Calculations on monoclinic ordered In₀.₅Ga₀.₅Se [Cm, no. 8] with HSE06@PBE yield a calculated energy band gap of 1.4 eV.
Calculations on AgTlTe [Pnma] with PBEsol yield a calculated energy band gap of 0.5 eV.
With HSEsol, we obtain for cubic CsKSe [F-43m, no. 216] a calculated energy band gap of 2.7 eV.
Calculations on a 2D sheet of ordered SnS₁.₅Se₀.₅ with HSE06 yield a calculated energy band gap of 1.9 eV.